Computed values

Y3InO6 (#148), magnesium dopant on an indium site, site 3a at 0 0 0, in the growth that favours it most by r2SCAN with HSE06 band edges => charge-state +1 formation energy (E_F at the VB maximum) 1.43 eV, charge-state 0 formation energy (E_F at the VB maximum) 1.59 eV, charge-state -1 formation energy (E_F at the VB maximum) 2.66 eV
MgHf2O5 (#63), aluminum dopant on a magnesium site, in the growth that favours it most by r2SCAN with HSE06 band edges (remark: further charges may be stable) => charge-state +1 formation energy (E_F at the VB maximum) -3.69 eV, charge-state 0 formation energy (E_F at the VB maximum) 1.71 eV, charge-state -1 formation energy (E_F at the VB maximum) 7.73 eV, charge-state -2 formation energy (E_F at the VB maximum) 13.70 eV, charge-state -3 formation energy (E_F at the VB maximum) 20.25 eV